* SrMgGa4 in P6/mmm: mBEEF density of states N(E) averaged over approximately E$_{F}$ ± 0.2 eV 0.429 states/eV per atom
* NiCu$_{5}$ (11$\bar{2}$0) in P$\bar{3}$m1, 3.8 Å thick film: HSE12s DOS spin polarization near E$_{F}$ -1.32 %, maximum local spin moment 1.029 μ_B
* matlockite-type PbFI, 2D sheet, thickness of 2 layers: MS-PBEl EA 4.1 eV
* tungsten ditelluride in P$\bar{6}$m2, 2D sheet, number of layers: 1: TASK hole effective mass (harmonic mean over directions) 0.368 m₀
* MoMn$_{2}$B$_{4}$ in Immm: HISS density of states N(E) averaged over approximately E$_{F}$ ± 0.4 eV 0.180 states/eV per atom, DOS spin polarization near E$_{F}$ 0.99 %, maximum local spin moment 3.252 μ_B
* Mn$_{2}$IrAl in F$\bar{4}$3m: r2SCAN+rVV10 total magnetic moment per atom 2.0 μB per atom
* Zr2Ni12Si7 in P-3, Zn substituting for Si (6-fold site), 1 in 14: r2SCAN+rVV10 (remark: doubtful: the average over energy may be far from the value at the Fermi level itself, and can even change the other way) density of states N(E) averaged over approximately E$_{F}$ ± 0.4 eV 0.493 states/eV per atom
* Y$_{3}$Au$_{2}$Ga (1 1 0) in P4/mmm, 10.0 Å thick film: r2SCAN+SOC vacuum work function 3.5 eV
* Sc2ZnGa in Fm-3m, (110) surface, 9.3 Å film: hybrid DFT (HSE06) calculated energy gap 0.0 eV
* Ti2VO6 in P42/mnm, neutral H interstitial, 36-atom cell, from the pure elements: DFT (LDA) (remark: doubtful: it includes the strain energy of another functional's geometry) formation energy 0.7 eV
* Mg$_{3}$CdZn$_{3}$O$_{7}$ in Cm, neutral Mg-site vacancy (site 3 of 3), relative to the pure elements, supercell of 28 atoms: DFT (PBEsol) formation energy 8.1 eV
* Zr6NO2 in Pnnm, (001) surface, 9.7 Å film: vdW-DF2 (remark: doubtful: it includes the strain energy of another functional's geometry) γ$_{surf}$ 1.5 J/m2